Calculated properties

1. ScFeCo (space group Imma): DFT (r2SCAN) average formation energy E_f for a vacancy set 2.47 eV
2. KBaSnNbO₆ (space group P4/nmm): DFT (r2SCAN) average volume per atom 13.5 Å^3/atom
3. Ag₁₄BiIn₇Ga₆O₂₈ (space group P3̄): r²SCANh average volume per atom 13.6 Å^3/atom
4. Ni5Ir2Zn (space group P4/mmm): DFT (r2SCAN) shear modulus 94 GPa, E-modulus 248 GPa
5. Cu3VSe4 (space group P-43m), (100) surface: DFT (r2SCAN) valence band maximum below the vacuum level 4.50 eV
6. YFeAl₂ (space group Cmcm), (041) surface: DFT (r2SCAN) work function φ 3.74 eV
7. AcTaO₄ (space group Cmc2₁): DFT (r2SCAN) shear modulus 72 GPa, E-modulus 186 GPa
8. SrMnGe (space group P4/nmm), elements: metals: r²SCAN+rVV10 lowest formation energy of an A_B + B_A antisite defect pair 3.43 eV
9. La₄Ir₂O₉ (space group P321), (022̄1) surface: DFT (r2SCAN) (remark: may be polar) γ_surf 1.11 J/m^2
10. LiAl3SiB2O10 (space group Pc): DFT (r2SCAN) average volume per atom 7.9 Å^3/atom
11. CuAl2-type Zr₂Ni: DFT (r2SCAN) bulk modulus 123 GPa; vs measured: bulk modulus 119 GPa (CuAl2 type (C16), extrapolated to 0 K)
12. Na12Nb4O15(O2) (space group Cm), (010) surface: DFT (r2SCAN) γ_surf 0.74 J/m^2
13. Lu₂VN₂S₂ (space group I4₁/acd): DFT (r2SCAN) (remark: the magnetic order is undecided) largest atom-resolved magnetic moment 0.80 μB, magnetic polarization J 0.11 T, unsigned degree of spin polarisation at E_F 99 %, energy gain of the FM state over the most stable alternative spin configuration 0.0 meV per magnetic atom
14. SrIr₃Te₆ (space group P3̄1m): DFT (r2SCAN) shear modulus 13 GPa, E-modulus 34 GPa
15. Nb₃Al₂C₂ (space group P6̄m2), (0001) surface: the study of adsorption in HSE06+D4 (starting from r²SCAN's structures) energy of adsorption of hydrogen from D4-corrected HSE06 -0.44 eV
16. Zr₃GeO₇ (space group P1̄): r²SCANh theoretical band gap 3.29 eV
17. ZrGeO₃ (space group P2₁/c): DFT (r2SCAN) crystal density 5.02 g/cm3, atomization energy per atom 6.35 eV per atom
18. Sr2AuO3 (space group C2/m): hybrid DFT (HSE06) theoretical band gap 1.85 eV
19. CdGaPS (space group R3m): r²SCAN+rVV10 average volume per atom 22.2 Å^3/atom
20. Sc6Hg2B10Bi (space group P3m1): DFT (PBEsol) total magnetic moment per atom 0.00 μB/atom
21. CaInP₁₂ON₂₁ (space group P2₁/m): DFT (r2SCAN) optical dielectric constant calculated with r2SCAN 4.26
22. Mg₅Bi₂Te₂ (space group P4̄m2), (201) surface: r²SCAN+rVV10 γ_surf 0.56 J/m^2
23. PdPtRu2Te8 (space group P-1): r²SCAN+rVV10 total magnetic moment per atom 0.00 μB/atom
24. Na₇Li (space group Fm3̄m), isolated Cu impurity: DFT (r2SCAN) solution enthalpy ΔH_sol of copper 1.27 eV, Cu solution enthalpy at saturation 1.34 eV, Cu impurity relaxation volume Ω_rel -57.1 Å^3, enthalpy of solution at saturation relative to that from the pure element 0.07 eV